First-principles data

1T-MoTe₂
functional: DFT (LDA)
DOS near EF (about ±0.2 eV): 0.374 states/eV per atom
average Fermi velocity: 3.388 10⁵ m/s

Rb₅KSOTe in P4mm
functional: DFT-PBEsol
remark: doubtful
εs: 11